r²SCAN predicts that Sn5CdTe6 in C2/m (+3% uniaxial strain along [010]) has a calculated band gap of 0.00 eV.
HSEsol gives KLaHf2O6 in Amm2 a calculated band gap of 5.00 eV.
evGW0@r2SCAN gives spinel ZnGa2O4 a calculated band gap of 4.93 eV.
evGW@r2SCAN predicts that ordered Ge1.5Si1.5N4 in R3 (uniaxial strain ∥ [0001]: -1.5%) has a calculated band gap of 5.55 eV.
M06-SX predicts that Pb3CdSSe3 in Imm2 (+2% uniaxial strain along [100], other dimensions held) has a calculated band gap of 1.56 eV.
TPSSh gives Cu2SrSnSe4 in I-42m (at 2 GPa) a calculated band gap of 0.27 eV.
vdW-DF-cx predicts that BaTiP2 in P4/nmm has a calculated band gap of 0.00 eV.
HSE12s predicts that CN in Pnnm (P = 8 GPa) (remark: doubtful: the k-points may have missed a band edge, or a crossing of bands) has a calculated band gap of 5.77 eV.
r2SCANh predicts that SiC in P3m1 has a calculated band gap of 1.91 eV. Experimentally, SiC (α, P63mc) has a band gap of 2.99 eV (300 K, indirect).
SG4 predicts that NiZn2Cu5 in Pmmm has a calculated band gap of 0.00 eV.
HSE gives Zn2MnPN4 in Amm2 a calculated band gap of 1.07 eV.
HSE06+D3 predicts that CO2 in P4_2/mnm (P = 0.5 GPa) has a calculated band gap of 8.35 eV.